DFT results

the sublimation Zn2(C6H14NO)2(Et)2(s) → Zn2(C6H14NO)2(Et)2(g) (C6H14NO has SMILES CC([O-])CCN(C)C), molecular crystal, space group P-1, 2 formula units per primitive cell by r2SCAN-D4//rev-vdW-DF2 (remark: the same calculation in rev-vdW-DF2 missed its lab check on differences between like compounds; the volume may be wrong, to judge by measurements) -> vibrationless sublimation energy Δ_subE at 0 K 124.1 kJ mol⁻¹, heat of sublimation at 298 K 120.3 kJ mol⁻¹, DFT-D4 dispersion term in the electronic sublimation energy 81.2 kJ mol⁻¹
solid Ru(C12H12) (C12H12 has SMILES c1c[cH-]c(CCc2ccc[cH-]2)c1), molecular crystal, space group Pbca, 8 formula units per primitive cell, hypothetical packing copied from the Fe analogue by rev-vdW-DF2 (remark: this method missed its lab check on differences between like compounds; this functional's sublimation energies depend on the pseudopotentials) -> vibrationless sublimation energy Δ_subE at 0 K 92.6 kJ mol⁻¹, sublimation enthalpy at 298 K from the static energy with a −2RT correction 87.7 kJ mol⁻¹, cohesive energy of the crystal relative to unrelaxed molecules 94.3 kJ mol⁻¹, negative of the intramolecular strain energy in the crystal -1.6 kJ mol⁻¹
sublimation 1/2 Cu2(C14H25N2O)2(s) → CuC14H25N2O(g) (C14H25N2O has SMILES COC(=NC1CCCCC1)[N-]C1CCCCC1), P21/c phase, molecular solid, 2 formula units in each primitive cell by PBE0-D4//rev-vdW-DF2 (remark: the same calculation in rev-vdW-DF2 missed its lab check on differences between like compounds) -> vibrationless sublimation energy Δ_subE at 0 K 318.7 kJ mol⁻¹, heat of sublimation at 298 K 312.8 kJ mol⁻¹
solid Cu(hfac)2, molecular crystal, SG P-1, 1 f.u./primitive cell by PBE0-D4//rev-vdW-DF2 (remark: the same calculation in rev-vdW-DF2 missed its lab check on differences between like compounds) -> vibrationless sublimation energy Δ_subE at 0 K 104.2 kJ mol⁻¹, heat of sublimation at 298 K 98.4 kJ mol⁻¹, DFT-D4 dispersion term in the electronic sublimation energy 115.2 kJ mol⁻¹
sublimation 1/2 Ga2(dmap)2(Me)4(s) → GaC7H18NO(g), molecular crystal, P21/c, Z = 4 per primitive cell, hypothetical packing taken from the In analogue, ordered model of a disordered structure by r2SCAN-D4//rev-vdW-DF2 (remark: the same calculation in rev-vdW-DF2 missed its lab check on differences between like compounds) -> vibrationless sublimation energy Δ_subE at 0 K 103.8 kJ mol⁻¹, sublimation enthalpy at 298 K from the static energy with a −2RT correction 98.8 kJ mol⁻¹
solid Nb(C5H15N2Si)2(NHtBu)(NtBu) (C5H15N2Si has SMILES CN(C)[N-][Si](C)(C)C), molecular solid, space group P21/c, 4 f.u. per primitive cell, ordered approximation to the disordered crystal by r2SCAN+rVV10//rev-vdW-DF2 (remark: the same calculation in rev-vdW-DF2 missed its lab check on differences between like compounds) -> vibrationless sublimation energy Δ_subE at 0 K 132.9 kJ mol⁻¹, sublimation enthalpy at 298 K from the static energy with a −2RT correction 128.0 kJ mol⁻¹
solid Ru(C5Me5)(C5H7N2) (C5H7N2 has SMILES Cc1cc(C)[n-]n1), molecular crystal, P212121, Z = 4 (primitive cell) by r2SCAN-D4//rev-vdW-DF2 (remark: the same calculation in rev-vdW-DF2 missed its lab check on differences between like compounds) -> vibrationless sublimation energy Δ_subE at 0 K 110.2 kJ mol⁻¹, heat of sublimation at 298 K 103.6 kJ mol⁻¹, DFT-D4 dispersion term in the electronic sublimation energy 65.6 kJ mol⁻¹
the sublimation 1/2 Al2(C6H11O)2Cl4(s) → AlC6Cl2H11O(g) (C6H11O has SMILES [O-]C1CCCCC1), molecular crystal, space group P-1, 1 formula unit per primitive cell by PBE0-D4//rev-vdW-DF2 (remark: the same calculation in rev-vdW-DF2 missed its lab check on differences between like compounds) -> vibrationless sublimation energy Δ_subE at 0 K 223.2 kJ mol⁻¹, heat of sublimation at 298 K 217.7 kJ mol⁻¹
solid C13H36Si4 (SMILES C[Si](C)(C)C([Si](C)(C)C)([Si](C)(C)C)[Si](C)(C)C), molecular crystal, P213, Z = 4 (primitive cell) by r2SCAN+rVV10//rev-vdW-DF2 (remark: the same calculation in rev-vdW-DF2 missed its lab check on differences between like compounds) -> vibrationless sublimation energy Δ_subE at 0 K 108.1 kJ mol⁻¹, heat of sublimation at 298 K 103.3 kJ mol⁻¹
solid Mo(C12H18)(CO)3 (C12H18 has SMILES Cc1c(C)c(C)c(C)c(C)c1C), molecular crystal, space group Pbca, 8 formula units per primitive cell, hypothetical packing copied from the Cr analogue by rev-vdW-DF2 (remark: this method missed its lab check on differences between like compounds; this functional's sublimation energies depend on the pseudopotentials) -> vibrationless sublimation energy Δ_subE at 0 K 129.3 kJ mol⁻¹, sublimation enthalpy at 298 K from the static energy with a −2RT correction 124.4 kJ mol⁻¹, cohesive energy of the crystal relative to unrelaxed molecules 132.7 kJ mol⁻¹, negative of the intramolecular strain energy in the crystal -3.4 kJ mol⁻¹
solid Hf(C5H5)2(CH3Se)2 (CH3Se has SMILES C[Se-]), molecular crystal, space group P41212, 4 formula units per primitive cell by r2SCAN-D4//rev-vdW-DF2 (remark: the same calculation in rev-vdW-DF2 missed its lab check on differences between like compounds) -> vibrationless sublimation energy Δ_subE at 0 K 110.8 kJ mol⁻¹, heat of sublimation at 298 K 106.3 kJ mol⁻¹, DFT-D4 dispersion term in the electronic sublimation energy 62.3 kJ mol⁻¹
sublimation Al2(C12H26N2O2)2(Me)2(s) → Al2(C12H26N2O2)2(Me)2(g) (C12H26N2O2 has SMILES CN(C)CCN(CC(C)(C)[O-])CC(C)(C)[O-]), P21/c phase, molecular solid, 2 formula units in each primitive cell by r2SCAN+rVV10//rev-vdW-DF2 (remark: the same calculation in rev-vdW-DF2 missed its lab check on differences between like compounds) -> vibrationless sublimation energy Δ_subE at 0 K 189.1 kJ mol⁻¹, sublimation enthalpy at 298 K from the static energy with a −2RT correction 184.1 kJ mol⁻¹
sublimation Al3(NMe2)3H6(s) → Al3(NMe2)3H6(g), P21/c phase, molecular solid, 4 formula units in each primitive cell by rev-vdW-DF2 (remark: this method missed its lab check on differences between like compounds; this functional's sublimation energies depend on the pseudopotentials) -> vibrationless sublimation energy Δ_subE at 0 K 103.7 kJ mol⁻¹, heat of sublimation at 298 K 100.0 kJ mol⁻¹, cohesive energy of the crystal relative to unrelaxed molecules 107.1 kJ mol⁻¹, negative of the intramolecular strain energy in the crystal -3.4 kJ mol⁻¹
solid Zn(C7H10N2)(acac)2 (C7H10N2 has SMILES CN(C)c1ccncc1), molecular crystal, space group Fdd2, 2 formula units per primitive cell by rev-vdW-DF2 (remark: this method missed its lab check on differences between like compounds; this functional's sublimation energies depend on the pseudopotentials) -> vibrationless sublimation energy Δ_subE at 0 K 195.5 kJ mol⁻¹, sublimation enthalpy at 298 K from the static energy with a −2RT correction 190.5 kJ mol⁻¹, cohesive energy of the crystal relative to unrelaxed molecules 203.5 kJ mol⁻¹, negative of the intramolecular strain energy in the crystal -8.1 kJ mol⁻¹
solid Ru(C5Me5)(S2CNMe2)(CO), P-1 phase, molecular solid, 4 formula units in each primitive cell by rev-vdW-DF2 (remark: this method missed its lab check on differences between like compounds; this functional's sublimation energies depend on the pseudopotentials) -> vibrationless sublimation energy Δ_subE at 0 K 135.1 kJ mol⁻¹, sublimation enthalpy at 298 K from the static energy with a −2RT correction 130.2 kJ mol⁻¹, cohesive energy of the crystal relative to unrelaxed molecules 141.3 kJ mol⁻¹, negative of the intramolecular strain energy in the crystal -6.2 kJ mol⁻¹
solid Al(iPr-guan)3, molecular solid in P-1, primitive cell of 2 formula units, assumed to pack like the corresponding indium compound by rev-vdW-DF2 (remark: this method missed its lab check on differences between like compounds; this functional's sublimation energies depend on the pseudopotentials) -> vibrationless sublimation energy Δ_subE at 0 K 150.5 kJ mol⁻¹, heat of sublimation at 298 K 147.0 kJ mol⁻¹, cohesive energy of the crystal relative to unrelaxed molecules 156.6 kJ mol⁻¹, negative of the intramolecular strain energy in the crystal -6.1 kJ mol⁻¹
solid Hf(C5H5)2(OMe)Cl, molecular crystal, space group Pbca, 8 formula units per primitive cell, hypothetical packing copied from the Ti analogue by r2SCAN-D4//rev-vdW-DF2 (remark: the same calculation in rev-vdW-DF2 missed its lab check on differences between like compounds) -> vibrationless sublimation energy Δ_subE at 0 K 98.3 kJ mol⁻¹, sublimation enthalpy at 298 K from the static energy with a −2RT correction 93.4 kJ mol⁻¹, DFT-D4 dispersion term in the electronic sublimation energy 53.3 kJ mol⁻¹
sublimation 1/2 Rh2(C11H19N2)4(s) → RhC22H38N4(g) (C11H19N2 has SMILES CC(C)(C)c1cc(C(C)(C)C)[n-]n1), C2/c phase, molecular solid, 2 formula units in each primitive cell by r2SCAN-D4//rev-vdW-DF2 (remark: the same calculation in rev-vdW-DF2 missed its lab check on differences between like compounds) -> vibrationless sublimation energy Δ_subE at 0 K 313.6 kJ mol⁻¹, heat of sublimation at 298 K 308.1 kJ mol⁻¹
bulk solid La(C5H5)3, molecules joined by long bonds, space group P21/c, 8 formula units per primitive cell, hypothetical packing copied from the Ho analogue by rev-vdW-DF2 (remark: this method missed its lab check on differences between like compounds; this functional's sublimation energies depend on the pseudopotentials) -> vibrationless sublimation energy Δ_subE at 0 K 153.3 kJ mol⁻¹, sublimation enthalpy at 298 K from the static energy with a −2RT correction 148.4 kJ mol⁻¹, cohesive energy of the crystal relative to unrelaxed molecules 169.7 kJ mol⁻¹, negative of the intramolecular strain energy in the crystal -16.4 kJ mol⁻¹
solid W(C13H28N3)(NtBu)2Cl (C13H28N3 has SMILES CC(C)N=C([N-]C(C)C)N(C(C)C)C(C)C), P-1 phase, molecular solid, 2 formula units in each primitive cell by r2SCAN-D4//rev-vdW-DF2 (remark: the same calculation in rev-vdW-DF2 missed its lab check on differences between like compounds) -> vibrationless sublimation energy Δ_subE at 0 K 121.7 kJ mol⁻¹, sublimation enthalpy at 298 K from the static energy with a −2RT correction 116.7 kJ mol⁻¹, DFT-D4 dispersion term in the electronic sublimation energy 85.1 kJ mol⁻¹
solid C5H10Si (SMILES C#C[Si](C)(C)C), molecular crystal, P21, Z = 6 (primitive cell) by r2SCAN-D4//rev-vdW-DF2 (remark: the same calculation in rev-vdW-DF2 missed its lab check on differences between like compounds) -> vibrationless sublimation energy Δ_subE at 0 K 47.7 kJ mol⁻¹, heat of sublimation at 298 K 43.5 kJ mol⁻¹, DFT-D4 dispersion term in the electronic sublimation energy 29.5 kJ mol⁻¹
solid Al(C2H6Te)Cl3 (C2H6Te has SMILES C[Te]C), molecular crystal, space group Pbcm, 4 formula units per primitive cell by PBE0-D4//rev-vdW-DF2 (remark: the same calculation in rev-vdW-DF2 missed its lab check on differences between like compounds) -> vibrationless sublimation energy Δ_subE at 0 K 104.7 kJ mol⁻¹, heat of sublimation at 298 K 99.1 kJ mol⁻¹, DFT-D4 dispersion term in the electronic sublimation energy 85.6 kJ mol⁻¹
bulk solid SiH3I, P21/c phase, molecular solid, 4 formula units in each primitive cell by PBE0-D4//rev-vdW-DF2 (remark: the same calculation in rev-vdW-DF2 missed its lab check on differences between like compounds) -> vibrationless sublimation energy Δ_subE at 0 K 49.7 kJ mol⁻¹, heat of sublimation at 298 K 45.0 kJ mol⁻¹, DFT-D4 dispersion term in the electronic sublimation energy 46.5 kJ mol⁻¹
solid Ru(C5Me5)2, molecular crystal, space group Cmce, 2 formula units per primitive cell, hypothetical packing copied from the Fe analogue by PBE0-D4//rev-vdW-DF2 (remark: the same calculation in rev-vdW-DF2 missed its lab check on differences between like compounds) -> vibrationless sublimation energy Δ_subE at 0 K 89.9 kJ mol⁻¹, heat of sublimation at 298 K 85.2 kJ mol⁻¹, DFT-D4 dispersion term in the electronic sublimation energy 110.4 kJ mol⁻¹